DFT results

1. KLaHf2O6 [I-42m, No. 121], Sc_La center, 1 out of 4: TPSS (remark: doubtful: it includes the strain energy of another functional's geometry) energy of substitution 1.15 eV
2. cubic SrF2 [Fm-3m]: DFT (LDA) theoretical Eg^dir 6.498 eV